Computed values

Task: estimate the r2SCAN+rVV10 result for Pd4Ge (Cmmm).
Answer: volume 15.6 Å³/atom

Task: estimate the PET-MAD-S 1.6 (machine-learned potential) result for HfZrTi2N4 (Pmmm).
Answer: lowest optical phonon at the zone centre (negative if imaginary) 116.0 cm⁻¹